Compound & Space group & Case & Theory & Remark & Result \\
\hline
MnBi2Te4 & - & sheet & r2SCAN meta-GGA & - & largest atomic spin magnetic moment 4.229 μ_B \\
AlWN2 (11-20) surface & No. 156 & slab thickness = 7.4 Å & DFT (PBEsol) & - & DOS within ~0.2 eV of EF 0.179 states/eV per atom \\
WSSe & No. 160 & sheet, 1 monolayer & RPBE & doubtful & E_vac − E_VBM 4.92 eV \\
NiFeB2 (010) surface & No. 26 & slab thickness = 7.8 Å & DFT (PBEsol) & - & DOS within ~0.2 eV of EF 0.632 states/eV per atom; spin polarization ratio near the Fermi energy -31.74 %; largest atomic spin magnetic moment 1.118 μ_B \\